When the palladium trifluoride (10-10) surface (space group P321) (15.6 Å film) is calculated with DFT (r2SCAN), the ⟨d_NN⟩ is 1.950 Å, the vertical distance between the film's topmost and bottommost nuclei is 13.52 Å and the shortest interatomic distance d_min is 1.851 Å. When the V4AlSe8 (0 0 1) surface (space group F-43m) (5.0 Å film) is calculated with DFT (PBEsol), the ionisation energy is 5.0 eV. When a Ti-on-Zr substitution in ZrCuGe (space group Pnma) (1 in 8) is calculated with DFT (r2SCAN), the ΔE_sub is 0.7 eV. We ran DFT (PBEsol) on the (110) surface of WTiO4 (space group I41md) (4.7 Å film) and found that its surface energy per unit area is 1.2 J/m². We ran PBEsol+DMFT on the MgRuO4 (0 0 1) surface (space group P2_1/c) (7.5 Å film) and found that its maximum dynamically screened moment of a d shell in the paramagnetic state is 1.228 μB and its largest equal-time local magnetic moment of any d shell is 1.972 μB. When La2Fe3CoAs2N2 (space group Cm) is calculated with MACE-MPA-0 (machine-learned potential), the transverse elastic wave velocity in the polycrystal is 2.586 km/s and the θ_D from the mean sound velocity is 352.3 K. When the RuRhAlSi (1 1 0) surface (space group F-43m) (6.2 Å film) is calculated with DFT (PBEsol), the workfunction is 4.9 eV. We ran hybrid DFT (HSE06) on SnHf2MoS8 (space group C2/m) (remark: doubtful: a missing or small moment may come from starting with too little spin, or none) and found that its DOS within ~0.4 eV of E_F is 0.188 states/eV per atom. When Cs4PbGe3Sb4 (space group Cm) is calculated with DFT (PBEsol), the theoretical electronic band gap is 0.2 eV. We ran DFT (PBEsol) on Rb4BeP2 (space group R-3m) and found that its elastic stiffness constant C13 is 7.07 GPa, its elastic stiffness constant C33 is 41.46 GPa, its elastic stiffness constant C44 is 4.70 GPa, its Hill-averaged Poisson ratio is 0.300, its longitudinal sound speed in the polycrystalline material is 3.122 km/s and its transverse elastic wave velocity in the polycrystal is 1.670 km/s. When the Nb2Te3 (0 1 0) surface (space group C2/m) (5.5 Å film) is calculated with DFT (r2SCAN), the EA is 4.6 eV. We ran SevenNet-0 (machine-learned potential) on Ca4MgTe5 (space group Immm) and found that its θ_D from the mean sound velocity is 228.6 K. When a (11-20) film of LaAuCu2 (about 9 Å thick (on the ordered crystal's own axes), with Zn for the outermost Au) is calculated with DFT (PBEsol), the workfunction is 3.7 eV. We ran DFT (PBEsol) on P substituting for N (site 1 of 6) in Al3B4N6As (space group R3m) (16.7% P) and found that its DOS within ~0.4 eV of E_F is 0.051 states/eV per atom. When the Be2CdSe3 (0 1 0) surface (space group Fdd2) (5.8 Å film) is calculated with hybrid DFT (HSE06), the theoretical electronic band gap is 3.1 eV. When a (0001)-oriented film of calcium (about 13 Å thick, with La for the outermost Ca) is calculated with HISS+SOC, the workfunction is 2.9 eV. We ran DFT (PBEsol) on a (10-10)-oriented film of Ca6PdBi2 (about 7 Å thick (on the ordered crystal's own axes), with Sr for the outermost Ca) and found that its workfunction is 2.7 eV. We ran MACE-MPA-0 (machine-learned potential) on MnFe3CoPd2Ni (space group C2/m) and found that its θ_D from the mean sound velocity is 391.3 K. We ran PET-OMat-S (machine-learned potential) on the (100) surface of Ca2MgPt2 (space group Immm) (6.4 Å film) and found that its surface energy per unit area is 0.9 J/m². When Mg substituting for Ga in In3Ga2AlSb6 (space group P2) (1 in 4) is calculated with hybrid DFT (HSE06), the theoretical largest eigenvalue gap in the neighborhood of the Fermi level is 0.579 eV and the theoretical E_gap (HOMO-LUMO) is 0.000 eV. When a Ta-on-Fe substitution in CsCl-type iron monosilicide (1 in 16) is calculated with hybrid DFT (HSE06), the ΔE_sub is 3.0 eV. When NiAu4Sn10 (space group R-3m) is calculated with MACE-MPA-0 (machine-learned potential), the lowest zone-centre optic mode frequency (negative when imaginary) is 20.86 cm⁻¹. We ran vdW-DF on Ta4MoRuC2N4 (space group Cm) and found that its E_f is -0.6 eV per atom. We ran DFT (r2SCAN) on a neutral Nb-on-vanadium antisite defect (next to 8 V) in NbV5Mo2 (space group I4/mmm) (32-atom cell) and found that its average outward displacement of the defect's nearest neighbors is 0.046 Å and its maximum host-atom displacement is 0.046 Å. When Zr4Ni7PdSb4 (space group P-6m2) (close pair) is calculated with DFT (r2SCAN), the d_min(Pd–Pd) is 2.697 Å. When ordered Sc0.25In0.25Ga0.5N (space group R-3m) is calculated with DFT (r2SCAN), the a-axis lattice constant is 3.130 Å and the c is 30.36 Å. When Sc2NiCu6 (space group C2/m) is calculated with MACE-MPA-0 (machine-learned potential), the Voigt–Reuss–Hill shear modulus is 33.87 GPa, the Hill-averaged Young's modulus is 91.68 GPa, the Hill-averaged Poisson ratio is 0.353, the longitudinal sound speed in the polycrystalline material is 4.608 km/s, the transverse elastic wave velocity in the polycrystal is 2.194 km/s and the θ_D from the mean sound velocity is 305.6 K. When BaPdGe (space group P2_13) is calculated with r2SCAN+D3(BJ), the V/N is 26 Å^3/atom. When a Cd-on-In substitution in ordered IrIn0.2Al0.8 (space group P4/mmm) (1 in 4) is calculated with PET-MAD-S 1.6 (machine-learned potential), the ΔE_sub is 0.3 eV. We ran PET-OMat-S (machine-learned potential) on an I-on-Te substitution (site 3 of 4) in ordered Hg0.4Zn0.6Se0.2Te0.8 (space group Cm) (1 in 12) and found that its ΔE_sub is 0.2 eV. When an Ag-on-Zn substitution in LN-type zinc metastannate (1 in 8) is calculated with hybrid DFT (HSE06) (remark: doubtful), the theoretical largest eigenvalue gap in the neighborhood of the Fermi level is 1.319 eV. Experiment gives undoped ZnSnO3 (R3c) a band gap of 3.4 eV. We ran DFT (r2SCAN) on the AgInBi (0 0 1) surface (space group Immm) (17.6 Å film) (remark: doubtful) and found that its DOS within ~0.2 eV of E_F is 0.413 states/eV per atom.